{"compound": "CaGe2O5", "space_group": "Pbam", "method": "r²SCAN shifted to the HSE06 gap", "refractive index n_a at 589 nm": 1.83, "real part of the refractive index for E ∥ b at 589 nm": 1.91, "index of refraction along c at a wavelength of 589 nm": 1.90}
{"compound": "C6H24F2N12O10P2", "space_group": "No. 1", "method": "r²SCAN+rVV10 shifted to the HSE06 gap", "refractive index at 589 nm at 4° to the c axis": 1.47, "refractive index at 589 nm in a direction 13° from the a axis": 1.67, "n(589 nm) at 23° from the b axis": 1.68}
{"compound": "LiTlUTe3 (lithium thallium uranium telluride)", "space_group": "No. 63", "method": "r²SCAN+rVV10 shifted to the HSE06 gap", "refractive index n_a at 589 nm": 3.39, "real part of the refractive index for E ∥ b at 589 nm": 3.08, "index of refraction along c at a wavelength of 589 nm": 2.40}
{"compound": "TlAlSn2F8 (thallium aluminum tin fluoride)", "space_group": "No. 2", "method": "r²SCAN shifted to the HSE06 gap", "refractive index at 589 nm in a direction 48° from the a axis": 1.73, "refractive index at 589 nm at 10° to the c axis": 1.79, "n(589 nm) at 48° from the b axis": 1.84}